formula & system & theory & remark & result \\
\hline
(N$_{2}$)_i in a-InGaO (In:Ga = 1:5) & E$_{F}$ = E$_{CBM}$, with respect to N$_{2}$(g), site bordering a void, geometry at charge 0: N$_{2}$ molecule, both N atoms without metal bonds & DD-PBE0 & a learned potential made the glass; not checked against measurements; without dispersion; one site in one model & charged-state formation energy (q = 0) 1.50 eV \\
F⁺ fragment ion production via e⁻ + CH$_{2}$F → CH$_{2}$ + F⁺ + 2e⁻ in the gas phase & - & ωB97M-V//ωB97X-D3(BJ) & not checked against measurements & thermochemical onset at 0 K 22.60 eV \\
gaseous GaFCl2⁺ & doublet, cation of: dichlorofluorogallium & ωB97X-D3(BJ) & - & harmonic frequency ω_1 (of 6 modes, lowest first) 112 cm-1; harmonic frequency ω_2 (of 6 modes, lowest first) 139 cm-1; harmonic frequency ω_3 (of 6 modes, lowest first) 181 cm-1; harmonic frequency ω_4 (of 6 modes, lowest first) 315 cm-1; harmonic frequency ω_5 (of 6 modes, lowest first) 432 cm-1; harmonic frequency ω_6 (of 6 modes, lowest first) 814 cm-1 \\
gaseous TiF4(C2H4) & name: (ethylene)tetrafluorotitanium & r²SCAN-D4//ωB97X-D3(BJ) & not checked against measurements & vertical ionization energy 10.97 eV; AIE (cation is a loosely bound fragment complex) 9.94 eV; electron affinity (vertical) 0.43 eV; AEA to a weakly bound anionic complex of fragments 1.14 eV; vertical detachment energy (VDE) of the anion as a loosely bound fragment complex 2.18 eV \\
adsorbed atomic sulfur on the pristine α-Al$_{2}$O$_{3}$(0001) surface & surface coverage 0.73 /nm² & r²SCAN+rVV10 & not checked against measurements & adsorption energy (negative if bound) -1.92 eV \\
CHCHCH adsorbed on (111)-oriented NiSi with Ni/Si termination after predeposition of 13.0 Si atoms/nm² & simulation cell of 1.16 nm² in the surface plane & rev-vdW-DF2 & - & net charge of the adsorbed species by Bader analysis -1.95 e; adsorption-induced work function change -0.27 eV; highest harmonic wavenumber of the adsorbate 3032 cm-1 \\
missing oxygen atom in the amorphous Ga$_{2}$O$_{3}$ network & mean over 25 sites with 3 Ga around the O site, Fermi level at the conduction band minimum, against ½O2 & HSE06 & a learned potential made the glass; not checked against measurements & charged-state formation energy (q = +2) 5.14 eV \\
clean Si(100)-p(2×2) with buckled dimers & surface Si atom (bonded to 3 Si, and to Al of the adsorbate; 0.2 Å below the adsorbate-free surface's top heavy atom) beside reacted AlMe2(OiPr) (split into C4H10AlO (on Si) and CH3 (on Si)), at a coverage of 0.85/nm² & r²SCAN+rVV10 & other products may be lower & minimum bond distance r$_{min}$(Si–Si) 2.37 Å; longest Si-Si bond distance 2.43 Å; Si–Al(ads) bond length 2.39 Å \\
HfO$_{2}$ (polar orthorhombic Pca2₁) doped with La on 12.5% of the cation sublattice and charge-balanced by vacancies on 3.12% of O sites & (001) film, equibiaxial strain 0%, one SQS realization, cell contents Hf$_{28}$La$_{4}$O$_{62}$ & r2SCAN & not checked against measurements & a-axis lattice constant 5.289 Å; cell length b 5.107 Å; lattice parameter c 5.157 Å \\
adsorbed CF$_{3}$COOH on an unsupported MoS$_{2}$ monolayer & intact molecule, surface coverage 0.72 nm^-2 & r²SCAN+rVV10 & not checked against measurements & adsorption energy (negative if bound) -0.36 eV \\
second intermediate (IM2) in Si-N bond cleavage by HF(aq) in silicon nitride modeled as the cluster Si(NH$_{2}$)$_{2}$F-NHSiH$_{3}$ & 2 further explicit waters, etchant at 1 mol/L, associative path; at this point: adduct & B3LYP-D4/C-PCM & - & Si–N(leaving group) distance 1.783 Å; Si–O distance to the incoming group 1.746 Å; ∠(new ligand–central atom–leaving group) 92 ° \\
gas-phase dissociative attachment (e + Os(OH)$_{3}$ → OH + Os(OH)$_{2}$⁻) & - & B2GP-PLYP-D3(BJ)//ωB97X-D3(BJ) & not checked against measurements & thermochemical onset at 0 K 1.98 eV \\